DFT (PBE) run on tetragonal FeAgAs in P4/nmm, tetragonal finished: elastic constant C44 = 24.36 GPa, Poisson's ratio (Hill average) = 0.352, longitudinal speed of sound in a polycrystal = 4.444 km/s, transverse speed of sound in a polycrystal = 2.124 km/s, elastic Debye temperature = 283.3 K
r2SCAN+SOC run on zinc-blende CdTe, neutral Cd vacancy (V(Cd)), 32-atom supercell, Cd-rich conditions (remark: doubtful: it includes the strain energy of another functional's geometry) finished: formation energy = 2.28 eV
PBE+D3(BJ) run on AlGaAs2 in Cm, (010) surface, 7.9 Å film (remark: doubtful: it includes the strain energy of another functional's geometry) finished: surface energy = 0.82 J/m²
BLYP+D3 run on InGaSSe, Mg substituting for In in a sheet, 1 in 9 (remark: doubtful) finished: net spin moment of the cell = 0.000 μB, largest spin moment on one atom = 0.000 μB
DFT (PBE) run on orthorhombic NiCoTi₂Si₈ in Cmmm, orthorhombic, neutral antisite Si on the Ti sublattice (Si(Ti)), periodic cell with 24 atoms finished: density of states within about 0.4 eV of the Fermi level = 0.424 states/eV per atom
PBE+D4 run on In2TeSe in R3m, sheet, 1 layer (remark: doubtful) finished: electron affinity = 4.13 eV
DFT (PBE) run on ordered Sb₂Se₁.₅Te₁.₅, nanosheet finished: electron effective mass = 0.33 electron masses
PET-OMat-S (machine-learned potential) run on AlV₂C MAX phase in P6₃/mmc, hexagonal, (10-10) surface plane, film thickness 7.6 Å finished: surface energy = 2.92 J/m²
DFT-LDA run on hexagonal SnMgN₂ in P-6m2, hexagonal, (11-20) surface plane, film thickness 5.6 Å (remark: doubtful: it includes the strain energy of another functional's geometry) finished: surface energy = 1.29 J/m²
PBE+U run on rhombohedral RuLiF₆ in R-3, rhombohedral finished: largest spin moment on one atom = 2.110 μB
MACE-MPA-0 (machine-learned potential) run on orthorhombic GaIn₂PSb₂ in Imm2, orthorhombic, (010) surface plane, film thickness 13.3 Å finished: surface energy = 0.37 J/m²
DFT (PBE) run on tetragonal ordered Zn₀.₂₅Cd₀.₂₅Hg₀.₅S in P-42m, tetragonal finished: volume = 24.9 Å³ per atom
PBE0+D3(BJ)-ATM run on orthorhombic InAl₂N₃ in Cmc2₁, orthorhombic, C incorporated on the N sublattice (C(N)) (3-fold site), 1-in-18 replacement finished: calculated gap between filled and empty levels = 1.629 eV, net spin moment of the cell = 1 μB, largest spin moment on one atom = 0.376 μB
revPBE run on Cu4Zn in I4/m, (110) surface, 4.1 Å film finished: work function = 3.80 eV
HSE06@PBE run on t-HfO₂, (100) surface plane, film thickness 14.4 Å finished: electron affinity = 1.45 eV; vs expt.: HfO2 (phase not stated): electron affinity = 2.5 eV
r2SCAN meta-GGA run on tetragonal ordered Mg₀.₅Cd₀.₂₅Zn₀.₂₅O in P4/mmm, tetragonal finished: electron effective mass = 0.24 electron masses
DFT-LDA run on orthorhombic InAlSc₃YAs₆ in Pmm2, orthorhombic, neutral As vacancy (V(As)) (site 3 of 6), periodic cell with 24 atoms finished: density of states within about 0.4 eV of the Fermi level = 0.362 states/eV per atom
DFT (PBE) run on trigonal NiPdSeTe in P3m1, trigonal, (11-20) surface plane, film thickness 5.9 Å finished: surface energy = 0.44 J/m²
DFT-LDA run on Al8P3As2Sb3 in P3m1, neutral Sb-on-Al antisite (next to 1 As and 3 Sb), 48-atom cell, from the pure elements finished: formation energy = 2.01 eV
PW91 run on orthorhombic ordered In₀.₅Ga₀.₅As₀.₅P₀.₅ in Pmc2₁, orthorhombic, (010) surface plane, film thickness 14.3 Å finished: ionization energy = 4.88 eV
r2SCAN+rVV10 run on SrAg5 in P6/mmm, K substituting for Sr, 25% K finished: density of states within about 0.4 eV of the Fermi level = 0.323 states/eV per atom
DFT-LDA run on hexagonal MoSeTe in P6₃mc, hexagonal, nanosheet, number of layers: 3 (remark: doubtful) finished: electron affinity = 5.57 eV
MACE-MPA-0+D3(BJ) (machine-learned potential) run on orthorhombic SnHfSi₂O₈ in Imm2, orthorhombic (remark: doubtful: the cell and its end members may not have kept one structure) finished: energy of mixing from SnSiO4 and HfSiO4 in the I41md structure = 9.271 meV/atom
SevenNet-0 (machine-learned potential) run on orthorhombic Hf₃SnO₈ in Immm, orthorhombic finished: formation energy = -3.09 eV per atom
DFT (PBE) run on Pb4SeS3 in Pm-3m finished: density = 7.489 g/cm³, mean distance to the nearest neighbour = 3.030 Å, lattice constant a = 6.061 Å, mean distance from S to its 6 nearest neighbours = 3.030 Å, mean distance from Se to its 6 nearest neighbours = 3.030 Å
HSE06@PBE run on orthorhombic PbMgS₂ in Pmmn, orthorhombic, (010) surface plane, film thickness 8.5 Å finished: calculated band gap = 1.94 eV
r2SCAN meta-GGA run on tetragonal BiSc₂O₄Br in P4/mmm, tetragonal, (101) surface plane, film thickness 10.8 Å finished: electron affinity = 2.73 eV
DFT-LDA run on BN in P-6m2, sheet, 1 layer finished: ionization energy = 6.09 eV
r2SCAN meta-GGA run on K3NbO8 in I-42m, neutral K vacancy (12-fold site), 24-atom cell finished: net spin moment of the cell = 1 μB, largest spin moment on one atom = 0.094 μB
PET-OMat-S (machine-learned potential) run on rhombohedral NbSiC₂ in R3m, rhombohedral finished: volume = 12.5 Å³ per atom
DFT (PBE) run on rhombohedral RuTiO₃ in R3c, rhombohedral finished: volume = 10.4 Å³ per atom
SevenNet-l3i5+D3(BJ) (machine-learned potential) run on Mg2HgZnSe4 in Cm, (010) surface, 6.3 Å film finished: surface energy = 0.51 J/m²